[r2SCAN] Sr2Zn3GaSn4 (P-4m2): abs. cross section per particle volume (small sphere in water, 400–700 nm) = 11 μm²/μm³, abs. cross section per particle volume (small sphere in water, 700–1350 nm) = 4.9 μm²/μm³
[r2SCAN] Ba5(BO3)3F (Pnma): elastic modulus c44 = 15.1 GPa, elastic modulus c55 = 23.9 GPa, elastic modulus c66 = 22.2 GPa
[r2SCAN] Co8NiSi4B2 (I-42m) (remark: metallic, and in good metals electrons carry most of the heat): K/G = 2.03, P-wave velocity V_P = 7.20 km/s, transverse wave speed c_T = 3.93 km/s, Debye-averaged speed of sound = 4.38 km/s, Debye temperature T_D = 605 K, κ_L,min = 1.8 W/(m·K)
[HSE06] LiMnAs (P4/nmm): calculated VBM–CBM gap = 1.41 eV
[r2SCAN] Na3Rh3PuS8 (R-3m): electron band mass = 1.10 m₀
[r2SCAN] MgAu2Al (P63/mmc): DOS(E_F) = 0.21 per eV per atom
[r²SCAN+rVV10] K2CaZnAs2 (Ibam): EFG tensor eigenvalue V_zz for As = -12.4 ×10²¹ V/m², η_Q(As) = 0.41, magnitude of the As quadrupole coupling constant = 92.9 MHz, highest nuclear quadrupole resonance frequency of arsenic = 47.7 MHz
[r²SCAN+rVV10] NaPb2InCl6 (R3): EFG tensor eigenvalue V_zz for Na = 0.22 ×10²¹ V/m², η_Q(Na) = 0.00, magnitude of the Na quadrupole coupling constant = 0.560 MHz, highest nuclear quadrupole resonance frequency of sodium = 0.280 MHz, EFG tensor eigenvalue V_zz for In = 1.20 ×10²¹ V/m², η_Q(In) = 0.00
[r2SCAN] Pb2HgO2F2 (C2/m): first-neighbor distance r(Hg–O) = 2.01 Å, first-neighbor distance r(Pb–F) = 2.32 Å
[r²SCAN shifted to the HSE06 gap with spin–orbit coupling] KLuTe2 (P63/mmc): n(E ⊥ c) at 589 nm = 2.85, index of refraction for c-polarized light (589 nm) = 2.59
[r²SCAN+rVV10] C10H4O2S2 (P21/c): elastic modulus c44 = 12.2 GPa, elastic modulus c55 = 5.3 GPa, elastic modulus c66 = 14.0 GPa, elastic modulus c15 = 2.1 GPa, elastic modulus c25 = -1.1 GPa, elastic modulus c35 = 5.7 GPa
[r²SCAN+rVV10] La4SnSiTe2 (P2/m): V/N = 33.7 Å3/atom